compound, space group, case, theory, result
RbCuTe, #194, hydrogen interstitial defect, "the study of a defect (r2SCAN, against HSE06's band edges, with one trapped carrier's self-interaction removed)", "defect formation energy E_f (EF at midgap, most favorable chemical potentials) 1.32 eV"
Al2PI2Br, I-4, Te on I's site, "the study of a defect (r2SCAN, against HSE06's band edges)", "defect formation energy E_f (EF at midgap, most favorable chemical potentials) 0.67 eV"
AlSbSi2As8Te6, #146, hydrogen interstitial defect, "the study of a defect (r2SCAN+rVV10, against HSE06's band edges)", "defect formation energy E_f (EF at midgap, most favorable chemical potentials) 1.53 eV"
Cs2Zn3S4, #72, germanium dopant on a zinc site, "the study of a defect (r2SCAN, against HSE06's band edges)", "defect formation energy E_f (EF at midgap, most favorable chemical potentials) 1.32 eV"
Hf3GeO8, #215, vacancy on the oxygen sublattice, "the study of a defect (r2SCAN, against HSE06's band edges)", "defect formation energy E_f (EF at midgap, most favorable chemical potentials) 1.68 eV"
CdBe2S3, #36, lithium dopant on a beryllium site, "the study of a defect (r2SCAN, against HSE06's band edges, with one trapped carrier's self-interaction removed)", "defect formation energy E_f (EF at midgap, most favorable chemical potentials) -0.13 eV"
SrCaTiGeO6, #82, sodium dopant on a calcium site, "the study of a defect (r2SCAN, against HSE06's band edges)", "defect formation energy E_f (EF at midgap, most favorable chemical potentials) -0.18 eV"
Li2TaNbO4, Pmma, interstitial H, "the study of a defect (r2SCAN+rVV10, against HSE06's band edges)", "defect formation energy E_f (EF at midgap, most favorable chemical potentials) 2.88 eV; E_f(H_i⁺, EF = E_VBM) 1.62 eV"
LiTlBa2Te3, #64, hydrogen interstitial defect, "the study of a defect (r2SCAN+rVV10, against HSE06's band edges)", "defect formation energy E_f (EF at midgap, most favorable chemical potentials) 1.14 eV"
MgZn2WO6, #146, nickel interstitial defect, "the study of a defect (r2SCAN, against HSE06's band edges)", "defect formation energy E_f (EF at midgap, most favorable chemical potentials) 0.23 eV; mid-gap formation enthalpy ΔHf of the Ni interstitial (Δμ_Ni = 0 relative to the element) 0.23 eV"
K4BaY6S12, C2/m, P on S's site, "the study of a defect (r2SCAN+rVV10, against HSE06's band edges)", "defect formation energy E_f (EF at midgap, most favorable chemical potentials) 1.43 eV"
CuI, #62, hydrogen interstitial defect, "the study of a defect (r2SCAN, against HSE06's band edges)", "defect formation energy E_f (EF at midgap, most favorable chemical potentials) 1.77 eV"
CdZn2BeTe4, I-42m, Sb on Te's site, "the study of a defect (r2SCAN+rVV10, against HSE06's band edges, with one trapped carrier's self-interaction removed)", "defect formation energy E_f (EF at midgap, most favorable chemical potentials) 0.21 eV"
NaY2CuO4, #164, calcium dopant on an yttrium site, "the study of a defect (r2SCAN, against HSE06's band edges, with one trapped carrier's self-interaction removed)", "defect formation energy E_f (EF at midgap, most favorable chemical potentials) -0.82 eV"
NaGeB3, #38, hydrogen interstitial defect, "the study of a defect (r2SCAN+rVV10, against HSE06's band edges)", "defect formation energy E_f (EF at midgap, most favorable chemical potentials) 1.95 eV"
Be2SnSiAs4, #7, hydrogen interstitial defect, "the study of a defect (r2SCAN+rVV10, against HSE06's band edges)", "defect formation energy E_f (EF at midgap, most favorable chemical potentials) 1.83 eV"
NiSi5P4, I-4, interstitial H, "the study of a defect (r2SCAN+rVV10, against HSE06's band edges)", "defect formation energy E_f (EF at midgap, most favorable chemical potentials) 1.33 eV"
chalcopyrite CuAlS2, #122, nickel dopant on a copper site, "the study of a defect (r2SCAN, against HSE06's band edges)", "defect formation energy E_f (EF at midgap, most favorable chemical potentials) 0.36 eV"
CuBe2InTe4, #82, antimony dopant on a tellurium site, "the study of a defect (r2SCAN+rVV10, against HSE06's band edges, with one trapped carrier's self-interaction removed)", "defect formation energy E_f (EF at midgap, most favorable chemical potentials) 0.79 eV"
AgHg2BS4, #31, phosphorus dopant on a sulfur site, "the study of a defect (r2SCAN, against HSE06's band edges)", "defect formation energy E_f (EF at midgap, most favorable chemical potentials) 1.18 eV"
Bi2WO6, #41, fluorine interstitial defect, "the study of a defect (r2SCAN, against HSE06's band edges)", "defect formation energy E_f (EF at midgap, most favorable chemical potentials) 1.92 eV; mid-gap formation enthalpy ΔHf of the F interstitial (Δμ_F = 0 relative to the element) -0.91 eV"
GaAlO3, #33, fluorine interstitial defect, "the study of a defect (r2SCAN, against HSE06's band edges)", "defect formation energy E_f (EF at midgap, most favorable chemical potentials) 4.42 eV; mid-gap formation enthalpy ΔHf of the F interstitial (Δμ_F = 0 relative to the element) 1.47 eV"
LaB3O6, C2/c, interstitial H, "the study of a defect (r2SCAN, against HSE06's band edges)", "defect formation energy E_f (EF at midgap, most favorable chemical potentials) 1.75 eV"
TiGe2O6, #60, fluorine interstitial defect, "the study of a defect (r2SCAN, against HSE06's band edges)", "defect formation energy E_f (EF at midgap, most favorable chemical potentials) 4.14 eV; mid-gap formation enthalpy ΔHf of the F interstitial (Δμ_F = 0 relative to the element) 1.45 eV"